* MoTeO6 (R-3, rhombohedral), gap: HSE06, wavelength: 589, thickness: 500: an independent-particle absorption spectrum (r2SCAN+U, shifted to HSE06's gap) calculated offset of the absorption edge above E_g 0.51 eV, index of refraction at 589 nm 2.61, birefringence at a wavelength of 589 nm 0.054
* Na3Al2(PO4)3 (C2/c, monoclinic), gap: G0W0, wavelength: 193, thickness: 500: an independent-particle absorption spectrum (r2SCAN, shifted to G0W0's gap) calculated offset of the absorption edge above E_g 1.38 eV, index of refraction at 193 nm 1.59, birefringence at a wavelength of 193 nm 0.006
* CdSO4 (Cmcm), gap: HSE06, wavelength: 589, thickness: 500: an independent-particle absorption spectrum (r2SCAN, shifted to HSE06's gap) calculated offset of the absorption edge above E_g 1.32 eV, spread in the absorption edge across light polarizations 0.35 eV, abs. coeff. (589 nm) 0.00 per μm, theoretical maximum solar cell efficiency for a film 500 nm thick 0.0 %, index of refraction at 589 nm 1.72, birefringence at a wavelength of 589 nm 0.017
* BaZnBr4 (I41/a, tetragonal), gap: HSE06, wavelength: 589, thickness: 500: an independent-particle absorption spectrum (r2SCAN, shifted to HSE06's gap) calculated offset of the absorption edge above E_g 0.04 eV, index of refraction at 589 nm 1.88, birefringence at a wavelength of 589 nm 0.013
* MgIn2O2Cl4 (C2/m), gap: HSE06, wavelength: 589, thickness: 500: an independent-particle absorption spectrum (r2SCAN, shifted to HSE06's gap) calculated offset of the absorption edge above E_g 0.16 eV, spread in the absorption edge across light polarizations 0.18 eV, abs. coeff. (589 nm) 0.00 per μm, theoretical maximum solar cell efficiency for a film 500 nm thick 0.0 %, index of refraction at 589 nm 1.85, birefringence at a wavelength of 589 nm 0.059
* Al3BC3 (P63/mmc, hexagonal), gap: HSE06, wavelength: 589, thickness: 500: an independent-particle absorption spectrum (r2SCAN, shifted to HSE06's gap) calculated offset of the absorption edge above E_g 1.30 eV, index of refraction at 589 nm 2.53, birefringence at a wavelength of 589 nm 0.569
* ordered Mg0.25Cd0.75Cl2 (R-3m, rhombohedral), gap: HSE06, wavelength: 589, thickness: 500: an independent-particle absorption spectrum (r2SCAN+rVV10, shifted to HSE06's gap) calculated offset of the absorption edge above E_g 0.25 eV, spread in the absorption edge across light polarizations 0.34 eV, abs. coeff. (589 nm) 0.00 per μm, theoretical maximum solar cell efficiency for a film 500 nm thick 0.0 %, index of refraction at 589 nm 1.84, birefringence at a wavelength of 589 nm 0.043